Calculated properties

* cyclododecasulfur (S): GW (G0W0 from r²SCAN) computed direct band gap 3.872 eV
* ScSbSe3 in P2_1/m, no. 11, +1.6% biaxial strain in the (001) plane, other dimensions held: rVV10 computed direct band gap 0.971 eV
* C32H16O6 in P2_1/c, no. 14, at 2 GPa: HSE06+D3(BJ) computed direct band gap 1.525 eV
* Na3PO4 in Pnma, no. 62: r2SCAN meta-GGA computed direct band gap 4.511 eV
* SrK2Sb2O7 in I4/mmm, no. 139: DFT-LDA computed direct band gap 0.911 eV
* Sr2Ca2AsBiO in I4mm, no. 107, -1.5% biaxial strain in the (110) plane: DFT (PBEsol) computed direct band gap 0.781 eV
* BiCs3Br6 in Fm-3m, no. 225: HSE06 hybrid DFT computed direct band gap 4.256 eV
* sphalerite ZnTe, +2.25% shear strain between [110] and [001]: DFT (PBEsol) computed direct band gap 1.181 eV; vs observed: unstrained ZnTe (zinc blende, F-43m): band gap = 2.25 eV
* C7H9N in Fdd2, no. 43, at 0.5 GPa: vdW-DF3-opt2 computed direct band gap 3.885 eV
* Sn2CaBaO6 in P4/mmm, no. 123: DFT (PBEsol) computed direct band gap 1.304 eV
* SnSi5N8 in Pm, no. 6, +2.25% shear strain between [010] and [001]: DFT (PBEsol) computed direct band gap 3.103 eV
* MgPb3S3Se in R3m: HSE12 computed direct band gap 1.311 eV